Calculated properties

Within rev-vdW-DF2//r2SCAN+rVV10, the reaction O-[C5H13O2Si]* + MoO2Cl2 → O-MoOCl2(O[C5H13O2Si])* at a full inhibitor layer of trimethoxy(propyl)silane (bound by Si(nPr)(OMe)3 + H* → SiC5H13O2* + CH4O; 2.8 per nm²) on a-SiO2 slab with 4.1 surface OH per nm² (cell footprint 1.45 nm²) (remark: not checked against measurements; one patch of a glass that a learned potential made; the slab has a lower form) is found to have an apparent activation energy relative to the separated reactants of 0.94 eV, an activation energy from the adsorbed state of 1.27 eV and a ΔEr for forming the adsorbed products from the non-interacting reactants of -0.12 eV.